Calculated properties

Compound	Symmetry	Case	Method	Remark	Result
ZrHf2SSe5	P3m1	at 0.5 GPa	DSH	-	calculated E_g^dir 1.821 eV
ordered Ti₀.₅Zr₀.₅B₂	P6/mmm	-	PET-OMAD-S (machine-learned potential)	-	E_form -1.09 eV atom⁻¹
TaW₃	Immm	-	WC	-	calculated band gap 0.00 eV
Cs3KH4O4	P1	-	DFT (PBEsol)	doubtful: it relaxed to a cell whose proportions differ from the given one's by over 8%	compression modulus 24 GPa